Computed values

* tetragonal ordered KCl0.8I0.2 (space group P4/mmm): GGA-PBE (remark: without LO-TO splitting) highest zone-center phonon frequency 183 cm-1